Compound, System, Functional, Remark, Zero-point correction to the transition-state energy (relative to the free gas and the empty glass) [eV], Zero-point correction to the reaction energy (from the free gas and the empty glass) [eV]
amorphous SiO₂ network, "reaction Si-O + NH3 → Si-NH2 + H-O of one molecule with one Si-O bond, attack on the Si of an SiO4 unit at one 1.63 Å bond chosen for a low saddle point, leaving O shared by 2 Si with a bridging angle of 143°", r2SCAN+rVV10, a learned potential made the glass, 0.05, 0.08